DFT results

InGaZnO₄ (indium gallium zinc oxide) (P2/m, No. 10), tungsten–fluorine defect pair (W_In–Fᵢ), Ga and Zn ordered in rows, charge +1, spin 1/2, on the In site with 6 O at a mean 2.19 Å, about Cs symmetry, nucleus: F with 2 In at 2.19 Å, 3 O at 2.21 to 2.46 Å and 1 Ga at 2.33 Å, part of the defect, 3.52 Å from the atom with the most spin; HSE06 (remark: sensitive to the k-mesh; rough, as it's sensitive to the k-mesh; in a test radical the isotropic part was over 25% off the all-electron value); isotropic ¹⁹F hyperfine coupling constant: -5.14 MHz; ¹⁹F axial hyperfine parameter (A∥ − a_iso)/2: -2.61 MHz
sinoite (disilicon dinitride oxide), fluorine–oxygen defect pair (FO–ON), charge +1, spin 1/2, about C1 symmetry, nucleus: F with 1 Si at 1.66 Å, part of the defect, 2.15 Å from the atom with the most spin; PBEsol on HSE06 geometries (remark: this charge is never the stable one; in a test radical the isotropic part was over 25% off the all-electron value); isotropic ¹⁹F hyperfine coupling constant: 927 MHz; ¹⁹F axial hyperfine parameter (A∥ − a_iso)/2: 139 MHz
wurtzite GaN (P63mc), Mn on Ga's site next to interstitial F, charge +1, spin 1, about Cs symmetry, nucleus: F with 1 Mn at 1.85 Å and 2 Ga at 2.03 Å, part of the defect, 1.85 Å from the atom with the most spin; DD-PBE0 on HSE06 geometries (remark: may be spin-contaminated); isotropic ¹⁹F hyperfine coupling constant: 19.5 MHz; ¹⁹F axial hyperfine parameter (A∥ − a_iso)/2: -7.33 MHz; spin density integrated over the atom's Voronoi cell: -0.003 electrons
monoclinic ZrO2 (P21/c), F on O's site next to Ga on Zr's site, charge +1, spin 1/2, on the O site with 3 Zr at a mean 2.09 Å, about C1 symmetry, nucleus: F with 2 Zr at 2.10 to 2.12 Å and 1 Ga at 2.40 Å, part of the defect, 2.78 Å from the atom with the most spin; r2SCAN on HSE06 geometries (remark: a lower, rearranged state exists; in a test radical the isotropic part was over 25% off the all-electron value); isotropic ¹⁹F hyperfine coupling constant: -5.52 MHz; ¹⁹F axial hyperfine parameter (A∥ − a_iso)/2: 3.81 MHz
c-indium sesquioxide, molybdenum–fluorine defect pair (Mo_In–Fᵢ), charge 0, spin 1, on the In site with 6 O at a mean 2.19 Å, about C1 symmetry, nucleus: F with 1 Mo at 2.07 Å, 2 In at 2.23 to 2.31 Å and 2 O at 2.33 to 2.37 Å, part of the defect, 2.07 Å from the atom with the most spin; PBEsol on HSE06 geometries (remark: in a test radical the isotropic part was over 25% off the all-electron value); isotropic ¹⁹F hyperfine coupling constant: 7.01 MHz; ¹⁹F axial hyperfine parameter (A∥ − a_iso)/2: 13.4 MHz
polar orthorhombic hafnium dioxide (Pca2₁, No. 29), fluorine–yttrium defect pair (FO–YHf), charge +1, spin 1/2, on the O site with 3 Hf at a mean 2.10 Å, about C1 symmetry, nucleus: F with 2 Hf at 2.18 to 2.23 Å, 1 Y at 2.20 Å and 1 O at 2.40 Å, part of the defect, 3.16 Å from the atom with the most spin; DD-PBE0 on HSE06 geometries (remark: the electron may be partly the host's own); isotropic ¹⁹F hyperfine coupling constant: -0.80 MHz; ¹⁹F axial hyperfine parameter (A∥ − a_iso)/2: 1.49 MHz; spin density integrated over the atom's Voronoi cell: -0.001 electrons
monoclinic gallia, fluorine–iron defect pair (FO–FeGa), charge +1, spin 5/2, on the O site with 3 Ga at a mean 1.91 Å and the Ga site with 6 O at a mean 2.00 Å, about C1 symmetry, nucleus: F with 2 Ga at 1.92 to 2.20 Å and 1 Fe at 2.19 Å, part of the defect, 2.19 Å from the atom with the most spin; DD-PBE0 on HSE06 geometries; isotropic ¹⁹F hyperfine coupling constant: 46.8 MHz; ¹⁹F axial hyperfine parameter (A∥ − a_iso)/2: 15.0 MHz; spin density integrated over the atom's Voronoi cell: 0.037 electrons
rutile TiO2 (P42/mnm), F on O's site next to F on O's site, charge 0, spin 1, about C2 symmetry, nucleus: F with 3 Ti at 2.12 to 2.14 Å, part of the defect, 4.06 Å from the atom with the most spin, mean of 2 alike; PBEsol on HSE06 geometries (remark: in a test radical the isotropic part was over 25% off the all-electron value); isotropic ¹⁹F hyperfine coupling constant: -0.10 MHz; ¹⁹F axial hyperfine parameter (A∥ − a_iso)/2: 0.27 MHz